alpha-cristobalite SiO$_{2}$ (101) surface carrying 4.9 × 10¹⁴ single silanols/cm², band of the C-C stretch of CH bonded to two C and Ru (the higher in wavenumber of 2 such; 2 modes per cell) at the reacting site after the step O-H* + RuCp2 → O-Ru(C5H5)* + CpH, 1.6 nm² cell by rev-vdW-DF2 (remark: not checked against measurements; the product may have lower forms) -> I$_{IR}$ per cell (E ⊥ surface) 0.7 km/mol
(0001) face of beta-Si$_{3}$N$_{4}$ carrying 6.0 NH$_{2}$ sites and 6.0 NH sites per nm², band of the symmetric N-H stretch of NH2 bonded to Si (one mode per cell) at the reacting site before the step N-MoF5* + N2H4 → N-MoF4(NHNH2)* + HF (earlier: MoF6 binds at N-H and loses F as HF; one surface proton had also moved), 1.5 nm² cell by r2SCAN+rVV10 (remark: not checked against measurements) -> I$_{IR}$ per cell (E ⊥ surface) 5.5 km/mol
bare Si(100), with buckled dimers (p(2×2)), band of the rock of CH2 bonded to C and N (mixed with the rock of CH3 bonded to C; 4 modes per cell) at the reacting site after the step Hf(NEtMe)4 → Hf(NEtMe)3* + NEtMe*, 1.2 nm² cell by r2SCAN+rVV10 (remark: not checked against measurements; this method's intensities are noisy on Si and Ge, and weak ones by twofold or more; the product may have lower forms) -> I$_{IR}$ per cell (E ⊥ surface) 2.7 km/mol
hydroxyl-terminated α-Al$_{2}$O$_{3}$(0001) (15.3 μ-OH/nm²), band of the rock of SiH3 bonded to O (mixed with the bend of OH bonded to two Al; the higher in wavenumber of 2 such; one mode per cell) at the reacting site after the step O-H* + SiH3(NSi2H6) → O-SiH3* + disilazane, 1.4 nm² cell by PBEsol (remark: not checked against measurements; the product may have lower forms; rough, from few k-points) -> infrared intensity per cell, sum of the two in-plane polarizations 370 km/mol